formula; system; functional; remark; result
a free-standing (001) film of 6 cation layers cut from monoclinic (P21/c) ZrO2; with 4 H2O taken up on each face per 27 Å² cell; one-shot HSE06 on r2SCAN+rVV10 orbitals and geometries; "this method missed its lab check; some molecules are loosely bound and turn easily; sensitive to the arrangement of H; the k-mesh can miss a band edge"; ionisation energy from the bulk band edge (mean of both faces) 7.55 eV
free-standing (-101) slab of monoclinic (P21/c) Hf0.5Zr0.5O2 with 6 cation layers; Hf and Zr in alternate planes, bare; one-shot HSE06 on r2SCAN+rVV10 orbitals and geometries; "not checked against measurements; the k-mesh can miss a band edge"; "E_vac − E_VBM averaged over both surfaces 7.54 eV; χ (mean of both faces) 1.72 eV; theoretical bandgap (counting any surface states) 5.82 eV"
a free-standing (101) film of 2 cation layers cut from tetragonal (P42/nmc) HfO2; indexed on a 3.6 × 3.6 × 5.2 Å cell, with 4 H2O taken up on each face per 45 Å² cell; r2SCAN+rVV10; "the same calculation in HSE06 missed its lab check; it may have no barrier to the lower form; sensitive to the arrangement of H; only metastable; the k-mesh can miss a band edge"; ionisation energy from the bulk band edge (mean of both faces) 5.88 eV